Calculated properties

Cu2HfSe3 in P21/m, monoclinic; HSE06+D3(BJ); computed direct band gap 1.167 eV
W3Mo in P4/mmm, neutral O interstitial, 32-atom cell; GGA-PBEsol; mean density of states in a window of roughly ±0.4 eV centred on EF 0.534 states/eV per atom
AgCNS in C2/c, monoclinic, substitutional antimony on the sulfur site, 1 in 8; rev-vdW-DF2; M_tot per cell 1 μB; largest single-site spin moment (m_max) 0.191 μB
Mo2Ti(10-10) in P-3m1, trigonal, 7.6 Å film; HSE (remark: doubtful: it includes the strain energy of another functional's geometry); γ_surf 2.99 J/m2